DFT results

amorphous InGaZnO₄ cooled from the melt at 270 K/ps, O atom (bonded to 1 In and 3 Zn; 3.93 Å from the defect) at an O vacancy (charge 0; the missing O was bonded to 2 In, 1 Ga and 1 Zn; nearest metals Zn at 1.8 Å, In at 1.9 Å, In at 2.7 Å, Ga at 3.3 Å and Ga at 3.5 Å) | LAK on r2SCAN geometries (remark: such values missed their lab check; a learned potential made the glass; includes a lasting rearrangement of the glass) | quadrupole coupling C_Q of ¹⁷O -2.46 MHz
amorphous InGaZnO_x (In/Ga/Zn molar ratio 4/2/3), O atom (bonded to 1 In and 3 Zn; to 1 In, 1 Ga and 2 Zn without the defect; 3.92 Å from the defect) at an O vacancy holding two H (charge +2; as one H on metal and a hydroxyl; the missing O was bonded to 1 In, 1 Ga and 2 Zn; nearest metals Ga at 1.8 Å, Zn at 2.1 Å, In at 2.5 Å, Zn at 2.9 Å and Zn at 3.5 Å) | HSE06 on r2SCAN geometries (remark: such values missed their lab check; a learned potential made the glass; the sign means little, as η is near 1) | quadrupole coupling C_Q of ¹⁷O -1.99 MHz
amorphous InGaZnO_x (In/Ga/Zn molar ratio 1/3/2), O atom (bonded to 1 In and 2 Ga; 3.94 Å from the defect) at an O vacancy (charge 0; the missing O was bonded to 1 Ga and 3 Zn; nearest metals Zn at 1.4 Å, Ga at 1.6 Å, Zn at 2.0 Å, Zn at 2.0 Å and Ga at 3.1 Å) | HSE06 on r2SCAN geometries (remark: such values missed their lab check; a learned potential made the glass) | quadrupole coupling C_Q of ¹⁷O 5.78 MHz
amorphous InGaZnO_x (In/Ga/Zn molar ratio 1/1/2), O atom (bonded to 1 Ga and 2 Zn; to 1 In, 1 Ga and 2 Zn without the defect; 2.70 Å from the defect) at an O vacancy holding two H (charge 0; as two H on metals; the missing O was bonded to 3 In and 1 Zn; nearest metals In at 2.1 Å, Zn at 2.3 Å, In at 2.5 Å, In at 2.6 Å and Zn at 3.4 Å) | LAK on r2SCAN geometries (remark: such values missed their lab check; a learned potential made the glass; includes a lasting rearrangement of the glass) | quadrupole coupling C_Q of ¹⁷O 5.23 MHz
a-In-Zn-O (cation ratio In:Zn = 2:1), O atom (bonded to 3 In at 2.08 to 2.14 Å), pristine, quenched model 2 | r2SCAN (remark: such values missed their lab check; a learned potential made the glass) | quadrupole coupling C_Q of ¹⁷O 3.93 MHz | field-gradient asymmetry η 0.47
a-In-Ga-O (cation ratio In:Ga = 1:1), O atom (bonded to 3 In and 1 Ga; 3.04 Å from the defect) at interstitial H (charge -1; as H on metal; nearest metals In at 1.9 Å, In at 2.3 Å, In at 2.7 Å, In at 3.2 Å and Ga at 3.4 Å) | HSE06 on r2SCAN geometries (remark: such values missed their lab check; a learned potential made the glass; usually not the lowest form at this charge) | quadrupole coupling C_Q of ¹⁷O 1.63 MHz
amorphous In-Ga-Zn oxide (In:Ga:Zn = 2:1:1), O atom (bonded to 1 In, 1 Ga and 2 Zn; 2.91 Å from the defect) at an O vacancy (charge 0; the missing O was bonded to 1 Ga and 2 Zn; nearest metals Ga at 1.6 Å, Zn at 1.6 Å, Zn at 2.8 Å, Zn at 3.0 Å and Zn at 3.3 Å) | HSE06 on r2SCAN geometries (remark: such values missed their lab check; a learned potential made the glass) | quadrupole coupling C_Q of ¹⁷O 1.91 MHz
In₂O₃ (amorphous), O atom (bonded to 3 In at 2.04 to 2.08 Å), pristine, quenched model 3 | LAK on r2SCAN geometries (remark: such values missed their lab check; a learned potential made the glass) | quadrupole coupling C_Q of ¹⁷O 5.25 MHz
amorphous InGaZnO_x (In/Ga/Zn molar ratio 2/1/3), O atom (bonded to 1 Ga and 3 Zn; 3.37 Å from the defect) at interstitial H (charge +1; as a hydroxyl; nearest metals Zn at 2.5 Å, Zn at 2.5 Å, In at 2.7 Å, Zn at 2.7 Å and In at 3.0 Å) | HSE06 on r2SCAN geometries (remark: such values missed their lab check; a learned potential made the glass; the sign means little, as η is near 1) | quadrupole coupling C_Q of ¹⁷O -2.21 MHz
amorphous In-Ga-Zn oxide (In:Ga:Zn = 3:1:2), O atom (bonded to 2 In and 1 Ga at 1.86 to 2.07 Å), defect-free, quenched sample 5 | LAK on r2SCAN geometries (remark: such values missed their lab check; a learned potential made the glass) | quadrupole coupling C_Q of ¹⁷O 4.36 MHz